DFT results

At the HSE06 hybrid DFT level, a disordered solid solution of Sc$_2$S$_{2.65}$Se$_{0.35}$ (Fddd, no. 70) shows a calculated band gap with spin-orbit coupling of 1.84 eV, a calculated least direct gap of 1.92 eV, a calculated gap bowing of 0.39 eV and a bowing with spin-orbit coupling of 0.47 eV.
At the r2SCAN meta-GGA level, the (110) surface plane of W$_5$Si$_3$ (I4/mcm, no. 140) (terminated by 2 W, with Si beneath) shows a work function of 4.62 eV.
According to r²SCAN+rVV10, a neutral P monovacancy in Pu(HPO$_3$)$_2$ (P-3m1, no. 164) (P-rich growth conditions) has a unrelaxed formation energy of 14.88 eV and a change of net moment of 1 μB.
According to HSE06 hybrid DFT, the (130) surface plane of BaGdAuSe$_3$ (Cmcm, no. 63) (Au-terminated, with BaSe beneath, from the bulk band edges) has an electron affinity of 2.50 eV.